{"formula": "spinel V2MgO4", "case": "Ca at the vanadium position, doped with 12.5% calcium", "xc": "DFT (r2SCAN)", "remark": "not the ground state; doubtful: the cells may differ in a second way, such as a distortion that only some of them made, so their differences needn't come from the stated change", "near-Fermi-level density of states (DOS, window half-width ≈ 0.4 eV) [states/eV per atom]": 0.291}
{"formula": "PbSnIn2Au8Sb4", "sg": "Cmmm, no. 65", "xc": "DFT (PBEsol)", "near-Fermi-level density of states (DOS, window half-width ≈ 0.4 eV) [states/eV per atom]": 0.432, "max. Γ phonon freq. (computed cell) [cm-1]": 141.3, "energy of mixing ΔE_mix (reference states: Au4InSnSb2 and Au4InPbSb2, both in space group I4/mmm) [meV per atom]": -1.850}
{"formula": "AlWO4", "sg": "Cmmm, no. 65", "case": "Re at the W position, 1 out of 4", "xc": "WC", "remark": "doubtful: the cells may differ in a second way, such as a distortion that only some of them made, so their differences needn't come from the stated change", "near-Fermi-level density of states (DOS, window half-width ≈ 0.4 eV) [states/eV per atom]": 0.112, "near-EF spin polarization [%]": 18.40, "highest spin moment of any atom [μB]": 0.529}
{"formula": "V2Ta3CN4", "sg": "P-6m2, no. 187", "case": "neutral C antisite on the N site (next to 6 Ta), 40-atom simulation cell", "xc": "DFT (r2SCAN)", "near-Fermi-level density of states (DOS, window half-width ≈ 0.4 eV) [states/eV per atom]": 0.436}
{"formula": "Pd9FeZr2", "sg": "P4/mmm, no. 123", "case": "neutral Pd vacancy (site 2 of 4), 24-atom simulation cell", "xc": "DFT (PBEsol)", "near-Fermi-level density of states (DOS, window half-width ≈ 0.4 eV) [states/eV per atom]": 0.495, "near-EF spin polarization [%]": -38.96, "total spin magnetic moment of the cell [μB]": 8.672, "highest spin moment of any atom [μB]": 3.451}
{"formula": "δ-WN", "case": "B at the N position, doped with 5.56% boron", "xc": "rMS-RPBEl", "near-Fermi-level density of states (DOS, window half-width ≈ 0.4 eV) [states/eV per atom]": 0.465}
{"formula": "L12 MnNi3", "sg": "Pm-3m", "experimental value": "ordered moment = 3.18 μB (Cu3Au type, ordered, for Mn, 298 K, neutron diffraction)", "xc": "DFT (r2SCAN)", "near-Fermi-level density of states (DOS, window half-width ≈ 0.4 eV) [states/eV per atom]": 0.647, "near-EF spin polarization [%]": -25.71, "highest spin moment of any atom [μB]": 3.621}
{"formula": "WTi3Ge4Si4", "sg": "P2, no. 3", "case": "Nb at the Ti position (next to 6 Ge, 4 Si, 2 Ti and 2 W), 1 out of 6", "xc": "DFT (PBEsol)", "near-Fermi-level density of states (DOS, window half-width ≈ 0.4 eV) [states/eV per atom]": 0.401}
{"formula": "Ba2CaPt7Al2", "sg": "C2/m", "case": "Cd substituting for Al, 1 in 6", "xc": "DFT (PBEsol)", "near-Fermi-level density of states (DOS, window half-width ≈ 0.4 eV) [states/eV per atom]": 0.412}
{"formula": "ScNi8Au3", "sg": "R3m", "xc": "DFT (PBEsol)", "near-Fermi-level density of states (DOS, window half-width ≈ 0.4 eV) [states/eV per atom]": 1.138}
{"formula": "ScSi2", "sg": "C2/c, no. 15", "case": "W at the Sc position, 1 out of 16", "xc": "MS-B86bl", "near-Fermi-level density of states (DOS, window half-width ≈ 0.4 eV) [states/eV per atom]": 0.344}
{"formula": "Ir5V3", "sg": "Amm2, no. 38", "case": "Rh at the Ir position (site 2 of 3), 1 out of 20", "xc": "hybrid DFT (HSE06)", "near-Fermi-level density of states (DOS, window half-width ≈ 0.4 eV) [states/eV per atom]": 0.563}
{"formula": "Ti2Se3", "sg": "P2_1/m, no. 11", "xc": "GFN1-xTB (tight binding)", "remark": "doubtful: it relaxed to a cell whose proportions differ from the given one's by over 8%", "near-Fermi-level density of states (DOS, window half-width ≈ 0.4 eV) [states/eV per atom]": 2.659}
{"formula": "Au2MgSrGe2", "sg": "C2/m, no. 12", "case": "Li at the Au position, 1 out of 8", "xc": "DFT-LDA", "remark": "doubtful", "near-Fermi-level density of states (DOS, window half-width ≈ 0.4 eV) [states/eV per atom]": 0.401}
{"formula": "Al2TiSr3O9", "sg": "P-3m1, no. 164", "xc": "hybrid DFT (HSE06)", "near-Fermi-level density of states (DOS, window half-width ≈ 0.4 eV) [states/eV per atom]": 0.406}
{"formula": "Ir12Hf3Sc", "sg": "P4/mmm, no. 123", "xc": "rev-vdW-DF2", "near-Fermi-level density of states (DOS, window half-width ≈ 0.4 eV) [states/eV per atom]": 0.839}